Computed values

cubic TaMo (space group Pm-3m, no. 221), same cell size and shape as MoW by HSE06 (remark: without LO-TO splitting) → top optical phonon 253 cm-1
tetragonal AgRuNi2C (space group P4/mmm, no. 123) by HSE06 (remark: without LO-TO splitting) → top optical phonon 522 cm-1
monoclinic HfZrPtS3Se3 (space group Cm, no. 8) by PET-OMAD-S+D3(BJ) (machine-learned potential) (remark: without LO-TO splitting) → top optical phonon 391 cm-1
orthorhombic SrAg2SiTe4 (space group I222, no. 23) by SOGGA (remark: without LO-TO splitting) → top optical phonon 350 cm-1
orthorhombic ZrAuSb (space group Pnma, no. 62) by PET-MAD-S 1.6 (machine-learned potential) (remark: without LO-TO splitting) → top optical phonon 192 cm-1
tetragonal LiCuSO4 (space group I-4, no. 82) by vdW-DF (remark: without LO-TO splitting) → top optical phonon 957 cm-1
trigonal KOsAlH6 (space group P312, no. 149) by PBEsol (remark: without LO-TO splitting) → top optical phonon 2062 cm-1
rhombohedral Ti4VC2N3 (space group R3m, no. 160) by PET-OMat-S (machine-learned potential) (remark: without LO-TO splitting) → top optical phonon 690 cm-1
cubic Ta7Co (space group Pm-3, no. 200) by PBEsol (remark: without LO-TO splitting) → top optical phonon 244 cm-1
tetragonal BeCaO2 (space group I-42d, no. 122) by PET-OMat-S (machine-learned potential) (remark: without LO-TO splitting) → top optical phonon 677 cm-1
monoclinic C7H12Cl6N6O6 (space group C2, no. 5), under 1 GPa pressure by HSE06+D3(BJ) (remark: without LO-TO splitting) → top optical phonon 3822 cm-1
trigonal In2Al4As5Sb (space group P3m1, no. 156) by PET-OMAD-S (machine-learned potential) (remark: without LO-TO splitting) → top optical phonon 359 cm-1